Simulation summary

RPBE ΔSCF on r2SCAN+rVV10 geometries gives a surface Mo atom (bonded to 2 O and 10 Mo, and to O of the adsorbate; 1.1 Å below the adsorbate-free surface's top heavy atom) beside reacted MeSO3H (split into CH3O3S (on Mo) and H (on O)) on Mo(110)-(2×1) with 0.5 ML of O in threefold hollow sites (adsorption density 0.89 nm⁻²) (remark: its lab check passed, but had no case like this; other products may be lower) a core-level Mo 3d5/2 binding energy (from the Fermi level, calibrated to one measured line) of 228.35 eV and a core-level Mo 3d5/2 binding-energy shift (relative to the substrate's own line) of 0.45 eV.